First-principles data

[r²SCAN] YIr2GeSi in P4/nmm: second-order elastic constant C11 = 265 GPa, second-order elastic constant C12 = 144 GPa, second-order elastic constant C13 = 146 GPa, second-order elastic constant C33 = 273 GPa, second-order elastic constant C44 = 69.6 GPa, second-order elastic constant C66 = 76.5 GPa
[r²SCAN] Ge₄Hf₄ScTa in No. 83: second-order elastic constant C11 = 272 GPa, second-order elastic constant C12 = 70.7 GPa, second-order elastic constant C13 = 94.5 GPa, second-order elastic constant C33 = 222 GPa, second-order elastic constant C44 = 106 GPa, second-order elastic constant C66 = 75.5 GPa
[r2SCAN+rVV10] RhSr₄ in No. 64: second-order elastic constant C11 = 37.6 GPa, second-order elastic constant C12 = 8.0 GPa, second-order elastic constant C13 = 11.2 GPa, second-order elastic constant C22 = 29.5 GPa, second-order elastic constant C23 = 6.3 GPa, second-order elastic constant C33 = 32.1 GPa
[r²SCAN] BiRuS in No. 14: second-order elastic constant C11 = 225 GPa, second-order elastic constant C12 = 74.7 GPa, second-order elastic constant C13 = 68.7 GPa, second-order elastic constant C22 = 270 GPa, second-order elastic constant C23 = 60.4 GPa, second-order elastic constant C33 = 238 GPa